Simulation summary

With PBEsol on HSE06 geometries, we obtain for a vacant O site in o-HfO2 (space group Pca21) (charge +1, spin 1/2, on the O site with 3 Hf at a mean 2.10 Å, about C1 symmetry, nucleus: Hf with 7 O at 2.04 to 2.26 Å, 6.47 Å from the atom with the most spin) (remark: hardly checked against measurements for such a metal; the electron may be partly the host's own; the orbital term is left out, and may be large; the isotropic part lacks core polarization) an isotropic hyperfine coupling constant of ¹⁷⁷Hf of 18.4 MHz and a dipolar ¹⁷⁷Hf hyperfine coupling constant T (A∥ = a_iso + 2T) of 0.52 MHz.
Calculations on a vacant Si site in hafnon (HfSiO4) (charge -3, spin 1/2, about Cs symmetry, nucleus: Hf with 8 O at 1.91 to 2.35 Å, 4.5 Å from the atom with the most spin) with DD-PBE0 on HSE06 geometries (remark: this charge is never the stable one; the isotropic part lacks core polarization) yield an isotropic hyperfine coupling constant of ¹⁷⁷Hf of 4.18 MHz and a dipolar ¹⁷⁷Hf hyperfine coupling constant T (A∥ = a_iso + 2T) of 0.47 MHz.
With PBEsol on HSE06 geometries, we obtain for a vacant Hf site in ordered Hf0.5Zr0.5O2 (space group Pc) (polar orthorhombic phase, Hf and Zr in alternate (001) planes, charge -1, spin 1/2, about C1 symmetry, nucleus: Hf with 7 O at 2.08 to 2.29 Å, 2.98 Å from the atom with the most spin) (remark: the state is in doubt; the isotropic part lacks core polarization) an isotropic hyperfine coupling constant of ¹⁷⁷Hf of 26.3 MHz and a dipolar ¹⁷⁷Hf hyperfine coupling constant T (A∥ = a_iso + 2T) of 4.32 MHz.